Calculated properties

GGA-PBE run on aluminum antimonide (AlSb) (remark: doubtful) finished: CBM effective mass = 0.17 m₀; vs observed: electron mass 0.39 m_e (300 K)
r2SCAN meta-GGA run on Ta2CuAl (space group P4/mmm) (remark: doubtful) finished: intraband plasma energy for polarisation parallel to the c axis = 3.206 eV, ρλ figure of merit for c-axis transport = 22.98 10⁻¹⁶ Ω m²
GGA-PBEsol run on Ti3WAl2C2 (space group No. 156) finished: lowest ω_opt(Γ) (< 0 if imaginary) = 86.75 cm-1, phonon-limited basal-plane resistivity at 300 K = 24.08 μΩ-cm, phonon resistivity ρph parallel to c at T = 300 K = 176.3 μΩ-cm, electron-phonon coupling constant λ = 0.237, mean free path of electrons at 300 K = 9.158 nm
GGA-PBEsol run on Hf2ZrTiN4 (space group No. 119) finished: lowest ω_opt(Γ) (< 0 if imaginary) = 127.3 cm-1, phonon-limited basal-plane resistivity at 300 K = 17.26 μΩ-cm, phonon resistivity ρph parallel to c at T = 300 K = 22.15 μΩ-cm, electron-phonon coupling constant λ = 0.824, mean free path of electrons at 300 K = 4.026 nm